amorphous indium gallium zinc oxide with an atomic ratio of In:Ga:Zn = 3:1:2, O atom (neighbours Zn at 1.93 Å (which has 5 O), In at 2.10 Å (6 O), In at 2.16 Å (5 O), In at 2.21 Å (5 O)), undefected host, quenched structure no. 3
functional: HSE06 ΔSCF on r²SCAN geometries
remark: not checked against measurements; a learned potential made the glass
core-level O 1s binding-energy shift (relative to its element's mean in the defect-free film): -0.31 eV

two-atom system of uncharged Cl and Xe in free space, for the lowest-energy unrestricted determinant found
functional: scalar-relativistic r²SCAN
net number of unpaired spins (0.7 Å apart): 3
net number of unpaired spins (0.8 Å apart): 3
net number of unpaired spins (0.9 Å apart): 1
net number of unpaired spins (1 Å apart): 1
net number of unpaired spins (1.1 Å apart): 1
net number of unpaired spins (1.2 Å apart): 1

cleavage of hydrogen from surface-bound CH3C(CH)C(CH2)CH2, with CH3C(C)C(CH2)CH2 and H both staying adsorbed, on RuAl(100) terminated by aluminum
functional: optB88-vdW//rev-vdW-DF2
remark: the same calculation in rev-vdW-DF2 missed its lab check
activation barrier from the adsorbed reactant: 1.58 eV

Σ11 (113)[1-10] symmetric tilt grain boundary in CsCl-type NiAl
functional: r²SCAN + Landauer transport
remark: this method missed its lab check on pure metals' clean boundaries
specific resistance: 0.479 fΩ m²
mean electron reflection probability: 32.8 %
Landauer conductance per area: 0.6842 ×10¹⁵ S/m²

amorphous Ta2O5 with 4.7 OH per nm², carrying the product of MoCl5 → MoCl4* + Cl* (with one of the surface's O pulled off it and onto the Mo in the product's settled form), reaction MoOCl4* + H2 → MoHOCl3* + HCl, 1.27 nm² cell, gas at 10 Pa
functional: transition-state theory on ωB97M-V//r²SCAN+rVV10
remark: not checked against measurements; one patch of a glass that a learned potential made; the precursor's own reaction is doubtful; the reference surface relaxed to a lower form; the slab has a lower form
Arrhenius activation energy of the reaction from the adsorbed state (250 °C): 1.25 eV
log10 of the rate constant of the reaction from the adsorbed state in s⁻¹ (250 °C): -1.9
log10 of the reverse rate constant in s⁻¹ (250 °C): 8.4
log10 of the reaction probability per collision (250 °C): -14.3

the reaction RuF5* + Si* → RuF4* + SiF* on Ru/Si-terminated CsCl-type RuSi(110)
functional: harmonic transition-state theory on RPBE//rev-vdW-DF2
remark: the barrier may be too low, as DFT didn't follow the whole path
log10 of the forward rate constant in s⁻¹ (200 °C, per site at unit coverages): -2.2
log10 of the forward rate constant in s⁻¹ (300 °C, per site at unit coverages): -0.1
log10 of the forward rate constant in s⁻¹ (400 °C, per site at unit coverages): 1.3
log10 of the backward rate constant in s⁻¹ (300 °C, per site at unit coverages): -9.2

InP, P-site vacancy, charge 0, spin 1/2, about D2d symmetry, nucleus: P with 4 In at 2.55 to 2.57 Å, 2.57 Å from the atom with the most spin, mean of 8 alike
functional: DD-PBE0 on HSE06 geometries
remark: this charge is never the stable one; a mean over unlike nuclei or directions; the isotropic part lacks core polarization
isotropic ³¹P hyperfine coupling a: 78.5 MHz
axial ³¹P hyperfine coupling b (A∥ = a + 2b): 12.3 MHz

Cu(111) (clean surface), reaction Ru(EtCp)2 → C14H17Ru* + H* (by C-H scission; Ru(EtCp)2 = bis(ethylcyclopentadienyl)ruthenium) at a full inhibitor layer of aniline (bound by aniline → C6H6N* + ½ H2; 5.4 per nm²), less one molecule per cell,, in-plane cell area 1.48 nm², pressure of the gas 10 Pa
functional: transition-state theory on r²SCAN+rVV10
remark: not checked against measurements; assumes that the H is carried off; with estimated vibrations
log10 of the net rate per site in s⁻¹, ignoring competing reactions (150 °C): -17.5
log10 of the net rate per site in s⁻¹, ignoring competing reactions (250 °C): -14.3
log10 of the net rate per site in s⁻¹, ignoring competing reactions (350 °C): -12.1

atomic Na incorporated interstitially in silicon-rich a-SiN:H ([H] = 13 at.%), charge state 0, ground-state site in each structural model, averaged over models
functional: r²SCAN
remark: this method missed its lab check; the glass is a bond-switching model; charge or spin leaves the guest in some cells
distance from Na to its nearest atom: 2.32 Å

gaseous RuOF2⁺, quartet, cation of: difluorooxoruthenium
functional: ωB97X-D3(BJ)
remark: a ground state's spin is unsure
Hirshfeld charge on the Ru atom: 1.25 e
Hirshfeld charge on the O atom: -0.05 e
Hirshfeld charge on each F atom: -0.10 e
Hirshfeld spin population on the Ru atom: 2.14
Hirshfeld spin population on the O atom: 0.48
Hirshfeld spin population on each F atom: 0.19

aqueous-phase conversion of [Ru(H2O)6]³⁺ to [Ru(SO4)(H2O)5]⁺ by uptake of SO4²⁻ and loss of H2O, ligand, in any protonation state: sulfate
functional: r²SCAN-D4/SMD//B3LYP-D4 with no outer waters
remark: the same calculation in ωB97M-V/SMD missed its lab check; the method's mean absolute error on like measurements is 8.8 log units
log10 of the binding constant at 25 °C: 23.5

low-density amorphous structure of InGaZnO4 at 4.75 grams per cubic centimetre, Ga atom (neighbours O at 1.84, 1.84, 1.85 and 1.85 Å; nearest metal Ga at 2.88 Å; 5.58 Å from the defect) at an O vacancy (charge +1; the missing O was bonded to 1 In, 1 Ga and 2 Zn; nearest metals Zn at 2.1 Å, Ga at 2.2 Å, In at 2.4 Å, Zn at 2.9 Å and Zn at 2.9 Å)
functional: HSE06 on r²SCAN geometries
remark: a learned potential made the glass; this form is never the stable one in HSE06
net s spin on the atom (in its PAW sphere): 0.004 electrons
net p spin on the atom (in its PAW sphere): 0.004 electrons
net d spin on the atom (in its PAW sphere): 0.001 electrons